Calculated properties

Q: What does VASP (HSE06, coarse mesh) give for GaInSb2 (strain: −2%)?
A: The radiative coefficient B is 1.44 10⁻¹⁰ cm³/s, the log₁₀ of the direct e-e-h Auger–Meitner coefficient Cn is -27.13 cm⁶/s and the energy of the lowest X or L valley above the Γ valley is 0.231 eV.